First-principles data

Crystal; Space group; Theory; Result
ordered PtGe0.5Si0.5; No. 51; r2SCAN meta-GGA; density of states within about 0.2 eV of the Fermi energy 0.169 states/eV per atom
MoPtNi; No. 44; DFT-LDA; "density of states within about 0.2 eV of the Fermi energy 0.650 states/eV per atom; ⟨vF⟩ 4.342 10⁵ m/s; Voigt–Reuss–Hill shear modulus 131.9 GPa; E_VRH 346.2 GPa; isotropic Poisson ratio (VRH) 0.312; isotropic aggregate VP 5.744 km s⁻¹"
Pd6TlBBi; P-6; DFT (PBEsol); density of states within about 0.2 eV of the Fermi energy 0.352 states/eV per atom
Ti2NbVSi4; No. 47; DFT (PBEsol); density of states within about 0.2 eV of the Fermi energy 0.579 states/eV per atom